r2SCAN run on LaScTl2Se4 in P2/m finished: unit cell dimension a = 7.272 Å, b = 4.191 Å, c = 8.060 Å
r2SCAN+D3(BJ)-ATM run on Sr4RhAg in C2/c, (001) face, 11.5 Å thick film finished: calculated bandgap energy = 0.00 eV
r2SCAN run on Sc2Pt2Ga3Al in Cm finished: unit cell dimension a = 9.761 Å, b = 4.203 Å, c = 6.608 Å, volumetric mass density = 8.773 g/cm³, average nearest-neighbour interatomic distance = 2.602 Å, cell angle beta (conventional cell) = 90.30 °
PBEsol run on Pd3NiSb8 in R-3, (0001) face, 11.1 Å thick film finished: near-Fermi-level density of states (DOS, window half-width ≈ 0.2 eV) = 0.437 states/eV per atom
optB86b-vdW run on magnesium acetylide (MgC2) in P4_2/mnm finished: calculated maximum gap around the Fermi energy = 2.588 eV, calculated ε(lowest unoccupied) − ε(highest occupied) = 2.588 eV
PBEsol+SOC run on CsCaMnCl6 in C2, (100) face, 3.5 Å thick film finished: magnetic moment per atom = 0.44 μB/atom
r2SCAN+rVV10 run on MnPt2Zn8 in Immm, (010) face, 10.5 Å thick film (remark: not the ground state; doubtful) finished: near-EF spin polarization = -3.34 %
PBE0 run on 2H-ScCuO2 in P6_3/mmc, Ta_Sc center, substituted fraction x = 1/8 finished: calculated maximum gap around the Fermi energy = 2.717 eV, calculated ε(lowest unoccupied) − ε(highest occupied) = 2.717 eV; vs experiment: undoped ScCuO2 (phase not stated): band gap = 3.5 eV
PBEsol run on TiAu2Zn2 in Cmcm, (001) face, 6.5 Å thick film finished: calculated bandgap energy = 0.00 eV
optB88-vdW run on In2Ga4As3Sb3 in P31m, Si_As center, substituted fraction x = 1/9 finished: calculated ε(lowest unoccupied) − ε(highest occupied) = 0.000 eV
HISS run on Na5Cl4Br in C2/m, (110) face, 11.4 Å thick film finished: calculated bandgap energy = 6.16 eV
vdW-DF-C09 run on Pb4S2SeTe in Pm finished: calculated maximum gap around the Fermi energy = 0.350 eV, calculated ε(lowest unoccupied) − ε(highest occupied) = 0.350 eV